First-principles data

According to PET-OMAD-S (machine-learned potential), Pb3CdSSe3 (space group R3m) (+1% (0001) biaxial strain) has a volume of 26.3 Å³/atom.

At the PBEsol+SOC level, GdIn (space group Pm-3m) (on the lattice of CaIn) (remark: doubtful) shows a density of states within about 0.2 eV of the Fermi level of 1.355 states/eV per atom.

According to DFT (PBE), IrO2 (space group Pa-3) has a formation energy of -0.70 eV/atom. Measurements on IrO2 (tetragonal, P42/mnm) find a formation enthalpy of -249.4 kJ/mol (298 K).

According to PBE+D3, tetragonal zinc fluoride (+3% strain along the [001] axis, no transverse cell relaxation) has a mean electron effective mass of 0.42 m_e.

At the DFT (PBEsol) level, SrBi3 (space group Pm-3m) (remark: doubtful) shows a density of states within about 0.2 eV of the Fermi level of 0.478 states/eV per atom and a mean Fermi velocity of 9.279 10⁵ m/s.

According to PBE+D3, Ge3SiO8 (space group R-3) (uniaxially strained by +1.6% along [1-100]) has a hole mass (harmonic mean over directions) of 0.763 m_e.

According to DFT (PBE), tungsten(VI) oxide (space group P-42_1m) (ε_biax = +2% in the (001) plane, all other strains zero) (remark: doubtful) has a hole mass (harmonic mean over directions) of 1.889 m_e.

At the DFT (PBEsol) level, MgZnAl4Se8 (space group F-43m) shows a lowest optical phonon at the zone centre (negative if imaginary) of 82.36 cm⁻¹, a mean electronic relative permittivity of 7.660, a long-wavelength refractive index (mean over directions) of 2.768 and a birefringence (extraordinary less ordinary index) of 0.000.